Simulation summary

| crystal | system | theory | remark | optical bandgap increase with E_F lowered rigidly in the undoped host bands to give the same hole count [eV] | rigid-band optical mass of the undoped host at the same hole density [mₑ] | unscreened plasma energy of the undoped host in the rigid-band approximation at the same hole concentration [eV] |
|---|---|---|---|---|---|---|
| InP:Be (F-43m, [Be] = 1.2×10²¹ cm⁻³, 6.25% of the In sublattice) | periodically repeated neutral impurity, at the pure host's r2SCAN+rVV10 lattice constants, SOC not included | TASK on r2SCAN geometries | the same calculation in HSE06 missed its lab check | 0.502 | 0.520 | 1.80 |